Task: estimate the r2SCAN meta-GGA result for LiLaSn2 (Cmcm) (relaxed using the r2SCAN functional, c the shortest axis and b the longest).
Answer: G/A (ballistic) across (111) 0.257 ×10¹⁵ S/m²